Computed values

We ran optB86b-vdW on the WSiC₂ (11-20) surface (P3m1) (6.2 Å film) and found that its ionisation energy is 4.78 eV.

When HfTaC₂ (R-3m) is calculated with WC, the density of states N(E) averaged over approximately EF ± 0.4 eV is 0.265 states/eV per atom.

We ran GGA-PBEsol on Fe₅Co₂Ni₃ (P2/m) and found that its enthalpy of formation is 0.00 eV per atom.

We ran GGA-PBE on Al substituting for Zn (site 2 of 2) in CdHg2Zn3Se6 (Cm) (16.7% Al) and found that its lattice constant a is 7.338 Å, its cell length b is 12.76 Å, its c lattice constant is 7.436 Å, its average distance from the dopant site to its 4 nearest neighbors is 2.479 Å and its change in average atomic volume is 1.600 %.

When Ge_Sn in HfSn₂SiO₈ (C2/m) (1 in 6) is calculated with GGA-PBEsol, the computed width of the largest electronic gap close to EF is 2.073 eV and the computed E_gap (HOMO-LUMO) is 2.073 eV.

When Ag_Si in α-quartz silicon(IV) oxide (1 in 9) is calculated with GGA-PBE, the average distance from the dopant site to its 4 nearest neighbors is 2.003 Å.

When the TaNbAsP (100) surface (Imm2) (10.2 Å film) is calculated with DFT-LDA, the computed bandgap energy is 0.00 eV.

When the (11-20) surface of InAlPSb (P3m1) (6.4 Å film) is calculated with PBE+D3 (remark: doubtful: it includes the strain energy of another functional's geometry), the surface energy is 0.51 J/m2.

When zinc-blende SiGe (F-43m) is calculated with GFN1-xTB (tight binding), the incompressibility is 76 GPa.

We ran r²SCAN on the (10-10) surface of Ga6AsP2Sb3 (P31m) (12.5 Å film) and found that its computed bandgap energy is 0.85 eV.

We ran r²SCAN on neutral V_H (site 2 of 2) in LiH₂N (C2) (32-atom cell) and found that its computed width of the largest electronic gap close to EF is 1.883 eV and its computed E_gap (HOMO-LUMO) is 1.626 eV.

We ran PET-OMat-S (machine-learned potential) on Ag3LiCd2 (P-3m1) and found that its transverse sound velocity vt of the polycrystalline aggregate is 1.244 km s⁻¹ and its θD^el is 158.3 K.

We ran GGA-PBE on the CdSiBi₂ (110) surface (I-42d) (11.5 Å film) (remark: doubtful: it includes the strain energy of another functional's geometry) and found that its surface energy is 0.34 J/m2.

Experiment gives ZrSiO4 (body-centred tetragonal, I41/amd) a band gap of 6.5 eV (approximate). When ZrSiO4 (C2) is calculated with PBE+U, the computed bandgap energy is 3.81 eV.

We ran GGA-PBEsol on HfZrN₂ (P4/nmm) and found that its lattice constant a is 3.197 Å and its c lattice constant is 9.050 Å.

We ran DFT-LDA on a freestanding sheet of antimony orthophosphate (SbPO₄) (P2₁/m) (2 layers) (remark: doubtful) and found that its average electron effective mass is 4.07 m₀.

Experimentally, HfTiO4 (orthorhombic, Pbcn) has an optical gap of 3.42 eV (film, annealed, indirect allowed transition, XPS Hf:Ti 0.38:0.62, optical absorption). When neutral V_Hf in hafnium titanate (HfTiO₄) (P2₁2₁2) (24-atom cell) is calculated with GGA-PBEsol, the computed width of the largest electronic gap close to EF is 2.525 eV and the computed E_gap (HOMO-LUMO) is 0.000 eV.

We ran GGA-PBEsol on the HfTaNbC₃ (010) surface (Imm2) (4.5 Å film) and found that its mean nearest-neighbour distance is 2.158 Å, its extent of the slab's atomic coordinates along the surface normal is 2.298 Å and its shortest interatomic distance is 2.104 Å.

In experiments on undoped RuS2 (Pa-3), the band gap is 1.4 eV. When Se_S in pyrite-type ruthenium(IV) sulfide (1 in 32) is calculated with DFT-LDA, the computed width of the largest electronic gap close to EF is 0.634 eV and the computed E_gap (HOMO-LUMO) is 0.634 eV.

When Cd3In (R-3m) is calculated with MACE-MPA-0 (machine-learned potential) (remark: doubtful: it relaxed to a cell whose proportions differ from the given one's by over 8%; without LO-TO splitting), the maximum zone-center phonon frequency (no LO-TO splitting) is 108 cm^-1.

We ran r²SCAN on Ga_Sn in SnSb₂Se₂Te₂ (R-3m) (1 in 4) and found that its density of states N(E) averaged over approximately EF ± 0.4 eV is 0.452 states/eV per atom.

When a neutral Ta vacancy (site 2 of 2) in LiAgTa2O6 (R3) (40-atom cell, from the pure elements) is calculated with MACE-MPA-0+D3(BJ) (machine-learned potential), the defect formation enthalpy ΔHf is 13.33 eV.

When CuRu₃ (Pm-3m) is calculated with DFT-LDA (remark: doubtful: it includes the strain energy of another functional's geometry), the mixing enthalpy (reference states: Cu and Ru, both in space group Fm-3m) is 310.8 meV/atom.

When Bi_Ge in ThGeSe (I4/mmm) (1 in 10) is calculated with AM05, the density of states N(E) averaged over approximately EF ± 0.4 eV is 0.249 states/eV per atom.

When the In₂GaAlN₄ (11-20) surface (R3m) (5.0 Å film) is calculated with GGA-PBEsol, the ionisation energy is 5.06 eV.

When TaMoN₂ (P-3m1) is calculated with GGA-PBE, the density of states N(E) averaged over approximately EF ± 0.2 eV is 0.389 states/eV per atom.

We ran GGA-PBEsol on the Hg₅Se₄Te (100) surface (I-4m2) (6.6 Å film) and found that its electron affinity is 4.57 eV.

We ran HSE06@PBE on S_Se (next to 3 W) in WMo₃Se₂Te₆ (P3m1) (1 in 6) and found that its computed width of the largest electronic gap close to EF is 0.657 eV and its computed E_gap (HOMO-LUMO) is 0.657 eV.

When the Mg₅ZnO₆ (100) surface (C2/m) (4.5 Å film) is calculated with GGA-PBE, the electron affinity is 3.36 eV.

We ran PBE+U on Ni₄SiGeO₈ (F-43m) (remark: doubtful) and found that its computed bandgap energy is 2.80 eV.

We ran GGA-PBEsol on Ni_Cu in 3R-CuRhO₂ (1 in 7) and found that its lattice constant a is 3.065 Å, its c lattice constant is 16.94 Å, its average distance from the dopant site to its 2 nearest neighbors is 1.814 Å and its change in average atomic volume is -0.394 %.

When Ca₃Ag₃SbPAs (P-6) is calculated with r²SCAN, the computed bandgap energy is 0.00 eV.